DFT results

crystal & symmetry & case & functional & result \\
\hline
β-copper mercury iodide & - & +2.4% biaxial strain in the (100) plane, other dimensions held & GFN1-xTB (tight binding) & hole effective mass (harmonic mean over directions) 1.732 m_e; strain energy 4.672 meV/atom; average in-plane normal stress (+ tensile, − compressive) 0.873 GPa \\
SnGeSi2O8 & Imm2 & +1% uniaxial strain along [010] & rSCAN & hole effective mass (harmonic mean over directions) 1.400 m_e \\